Formula  Space group  Case  Theory  Calculated min. direct gap [eV]
ZnBeSe2  Pna21  1.5 GPa  HSE06  3.778